Calculated properties

When one H2O molecule in glassy Si4O5N2 (bottleneck of a single cell, ring of 6 Si + 3 N + 3 O, center 1.77 Å from nearest unperturbed host atom, min. contact H–N 1.87 Å) is calculated with PBE0-D3(BJ) on r2SCAN+rVV10 geometries (remark: not checked against measurements; a learned potential made the glass; for the intact gas, which may also react with the glass), the overall permeation barrier along the optimal minimum-energy path (MEP) through the glass, referenced to the isolated gas species is 0.52 eV and the migration energy E_m (deepest site to the peak of the lowest-barrier path across the glass) is 1.04 eV.

We ran r2SCAN+rVV10 on the band of the O-H stretch of weakly hydrogen-bonded OH bonded to Hf (the lower in wavenumber of 2 such; one mode per cell) at the reacting site after the step O-H* + HfI4 → O-HfI3* + HI on hydroxylated monoclinic HfO2(-111), with 2.3 terminal OH and 2.3 bridging OH per nm² (1.3 nm² cell) (remark: such values missed their lab check in r2SCAN+rVV10; the product may have lower forms; rough for a hydrogen-bonded group) and found that its anharmonic vibrational frequency in the Morse approximation is 3481 1/cm.